Calculated properties

ZrSn2O6 (P-31m), neutral O vacancy, 27-atom cell, from the pure elements; MACE-MPA-0 (machine-learned potential); formation energy 4.53 eV